- surface-hydroxylated m-HfO2(001) (7.6 OH_br/nm²), surface Hf atom (bonded to 8 O; 4.2 Å below the adsorbate-free surface's top heavy atom) beside reacted F2 (split into 2 × F (on Hf)), coverage 0.95 per nm²: HSE06 ΔSCF on r2SCAN+rVV10 geometries (remark: its lab check passed, but had no case like this; its calibration, in a metal, may not carry over; other products may be lower; less sure for a transition metal in a compound) Hf 4f7/2 binding energy (referenced to the vacuum level of the adsorbate-free surface, calibrated to one measured line) 21.65 eV